Calculated properties

DFT (LDA) predicts that a neutral F interstitial in K2SiH6 (space group Fm-3m) (36-atom cell) (remark: doubtful: the run may have ended in a false, metastable or unconverged electronic or spin state) has a total magnetic moment per cell of 0.011 μ_B and a maximum site-projected spin moment of 0.001 μ_B.

PBEsol+DMFT gives Ta2WVS8 (space group Pmm2) a largest local d moment surviving at long times in the paramagnet of 0.907 μ_B and a largest instantaneous d-electron local moment of 1.962 μ_B.

rMS-RPBEl predicts that NbNi2Si2 (100) (space group I4/mmm) (7.2-Å-thick slab) (remark: doubtful: it includes the strain energy of another functional's geometry) has an E_surf of 2.43 J/m².

TM gives MgTl2SiTe4 (100) (space group I-42m) (4.2-Å-thick slab) a VBM depth below vacuum of 5.35 eV.

DFT (LDA) gives a neutral V(Ga) center in Ti5InGa2 (space group I4/mcm) (supercell of 32 atoms) a N(E) within ~0.4 eV of EF of 1.232 states/eV per atom.

DFT-PBEsol predicts that S substituting for N (site 1 of 4) in GeSiN2O (space group Pc) (1 in 16) has a total magnetic moment per cell of 0.917 μ_B and a maximum site-projected spin moment of 0.165 μ_B.

DFT-r2SCAN predicts that a Fe(Mo) center in a sheet of ZnMoF6 (1 out of 4) has a lattice parameter along the a axis of 6.220 Å, a unit-cell parameter b of 7.937 Å, a thickness excluding van der Waals radii of 2.528 Å, a doped-site bond distance d_avg, averaged over the 6 nearest neighbours of 1.947 Å and a per-atom area change ΔA/A0 of -1.631 %.

DFT-r2SCAN gives TiTa2Se4 (space group C2/m) a lattice parameter along the a axis of 14.03 Å, a unit-cell parameter b of 3.466 Å, a cell length c of 6.314 Å, a mass per unit volume of 8.630 g/cm3, an average nearest-neighbor distance ⟨dNN⟩ of 2.602 Å and a ∠(a, c) of the conventional cell of 114.6 degrees.

DFT-PBEsol gives AuCrTe2 (10-10) (space group R-3m) (6.8-Å-thick slab) a work function φ of 4.70 eV.

DFT-HSE06 gives C substituting for P (site 2 of 2) in La4P3Sb (space group Pmmm) (1 in 12) (remark: doubtful: it includes the strain energy of another functional's geometry) a substitutional energy of 5.41 eV.

DFT-r2SCAN predicts that the (11-20) surface of Al4N3P (space group P3m1) (4.9 Å film) has an average nearest-neighbor distance ⟨dNN⟩ of 1.887 Å, a vertical distance between the film's topmost and bottommost nuclei of 4.419 Å and a separation of the closest pair of atoms of 1.786 Å.

HISS predicts that SrAgBi (space group P63mc) has a calculated band-gap energy of 0.46 eV.

SOGGA gives Au2AgAl (110) (space group P4/mmm) (6.6-Å-thick slab) (remark: doubtful: it includes the strain energy of another functional's geometry) an E_surf of 1.17 J/m².

AM05 gives Cu substituting for Ti in β-Ti3Au (space group Pm-3n) (1 in 24) (remark: doubtful: it includes the strain energy of another functional's geometry) a substitutional energy of 1.02 eV.

rVV10 predicts that a two-dimensional crystal of VOBr2 (space group Immm) (1-layer-thick film) has a N(E) within ~0.2 eV of EF of 0.418 states/eV per atom, a spin polarisation in the vicinity of the Fermi level of 99.97 % and a maximum site-projected spin moment of 0.852 μ_B.

DFT-PBEsol gives a substitutional vanadium impurity at the Cr site in Cr2Ag2SbS6 (space group C2/m) (1 out of 6) (remark: doubtful) a calculated largest eigenvalue gap in the neighborhood of the Fermi level of 0.216 eV.